First-principles data

Ni3 Pt2 Zn4 in No. 12 by r2SCAN → absorptive part of the interband relative permittivity at 3 eV 9.9, absorptive part of the interband relative permittivity at 5 eV 6.8
Sc6IrCu5 in Cmmm by r2SCAN → absorptive part of the interband relative permittivity at 3 eV 8.1, absorptive part of the interband relative permittivity at 5 eV 10
Au2 Sn7 Sr3 in No. 10 by r2SCAN → absorptive part of the interband relative permittivity at 0.5 eV 82, absorptive part of the interband relative permittivity at 0.75 eV 64, absorptive part of the interband relative permittivity at 1 eV 52, absorptive part of the interband relative permittivity at 1.25 eV 36, absorptive part of the interband relative permittivity at 1.5 eV 26, absorptive part of the interband relative permittivity at 2 eV 18
B2 Ni1 W2 in No. 71 by r2SCAN → absorptive part of the interband relative permittivity at 0.5 eV 69, absorptive part of the interband relative permittivity at 0.75 eV 49, absorptive part of the interband relative permittivity at 1 eV 39, absorptive part of the interband relative permittivity at 1.25 eV 35, absorptive part of the interband relative permittivity at 1.5 eV 29, absorptive part of the interband relative permittivity at 2 eV 23
WFe4Ru in F-43m by r2SCAN → absorptive part of the interband relative permittivity at 3 eV 21, absorptive part of the interband relative permittivity at 5 eV 12
Ge1 In1 Pd1 in No. 216 by r2SCAN → absorptive part of the interband relative permittivity at 0.5 eV 20, absorptive part of the interband relative permittivity at 0.75 eV 15, absorptive part of the interband relative permittivity at 1 eV 13, absorptive part of the interband relative permittivity at 1.25 eV 15, absorptive part of the interband relative permittivity at 1.5 eV 16, absorptive part of the interband relative permittivity at 2 eV 23
Al1 Ge1 Te3 in No. 36 by r²SCAN+rVV10 → absorptive part of the interband relative permittivity at 3 eV 17, absorptive part of the interband relative permittivity at 5 eV 10
Ir5 Mg1 Nb4 in No. 123 by r2SCAN → absorptive part of the interband relative permittivity at 0.5 eV 71, absorptive part of the interband relative permittivity at 0.75 eV 33, absorptive part of the interband relative permittivity at 1 eV 14, absorptive part of the interband relative permittivity at 1.25 eV 10, absorptive part of the interband relative permittivity at 1.5 eV 11, absorptive part of the interband relative permittivity at 2 eV 26
HfZrAu4 in P4/mmm by r2SCAN → absorptive part of the interband relative permittivity at 0.5 eV 30, absorptive part of the interband relative permittivity at 0.75 eV 27, absorptive part of the interband relative permittivity at 1 eV 25, absorptive part of the interband relative permittivity at 1.25 eV 22, absorptive part of the interband relative permittivity at 1.5 eV 18, absorptive part of the interband relative permittivity at 2 eV 18
Si1 Zn8 in No. 139 by r2SCAN → absorptive part of the interband relative permittivity at 0.5 eV 144, absorptive part of the interband relative permittivity at 0.75 eV 72, absorptive part of the interband relative permittivity at 1 eV 40, absorptive part of the interband relative permittivity at 1.25 eV 24, absorptive part of the interband relative permittivity at 1.5 eV 15, absorptive part of the interband relative permittivity at 2 eV 11
Au8 Mg1 Pt2 in No. 12 by r2SCAN → absorptive part of the interband relative permittivity at 0.5 eV 87, absorptive part of the interband relative permittivity at 0.75 eV 35, absorptive part of the interband relative permittivity at 1 eV 20, absorptive part of the interband relative permittivity at 1.25 eV 17, absorptive part of the interband relative permittivity at 1.5 eV 17, absorptive part of the interband relative permittivity at 2 eV 14
Al2 Rh1 Sr1 in No. 63 by r2SCAN → absorptive part of the interband relative permittivity at 3 eV 6.4, absorptive part of the interband relative permittivity at 5 eV 4.5
Mg1 Rh1 Zn2 in No. 123 by r2SCAN → absorptive part of the interband relative permittivity at 0.5 eV 47, absorptive part of the interband relative permittivity at 0.75 eV 30, absorptive part of the interband relative permittivity at 1 eV 22, absorptive part of the interband relative permittivity at 1.25 eV 14, absorptive part of the interband relative permittivity at 1.5 eV 8.4, absorptive part of the interband relative permittivity at 2 eV 6.3
Cu1 Fe4 Rh5 in No. 123 by r2SCAN → absorptive part of the interband relative permittivity at 3 eV 22, absorptive part of the interband relative permittivity at 5 eV 6.3
Ge1 Pd2 in No. 129 by r2SCAN → absorptive part of the interband relative permittivity at 0.5 eV 36, absorptive part of the interband relative permittivity at 0.75 eV 43, absorptive part of the interband relative permittivity at 1 eV 47, absorptive part of the interband relative permittivity at 1.25 eV 40, absorptive part of the interband relative permittivity at 1.5 eV 35, absorptive part of the interband relative permittivity at 2 eV 20
Ag5 Mg1 Sc4 in No. 123 by r2SCAN → absorptive part of the interband relative permittivity at 3 eV 8.4, absorptive part of the interband relative permittivity at 5 eV 5.4